Formula	Symmetry	System	Theory	Remark	Result
Ge₅S₄Te	C2/m, No. 12	-	DFT (PBEsol)	without LO-TO splitting	top zone-centre optical mode 224 cm-1
Ir₃Ru	I4/mmm, No. 139	-	vdW-DF-cx	-	volume 14 Å3/atom
Bi₂CdSr₂	Cmc2₁, No. 36	with the lattice vectors of Sr₂MgBi₂	hybrid DFT (HSE06)	-	calculated band gap 0.4 eV
CdHg₄SSe₄	I4̄m2, No. 119	-	DFT (r2SCAN)	-	volume 29 Å3/atom